{"formula": "entrance-channel complex of the gas-phase MoO2Br2 + In(CH3)3 → MoO2(CH3)Br + In(CH3)2Br exchange reaction", "case": "spin-zero state", "xc": "ωB97X-D3(BJ)", "In-Br internuclear distance for the bond formed in going from reactants to products [Å]": 4.99, "MBO of the In–Br bond that forms in the reaction": 0.00}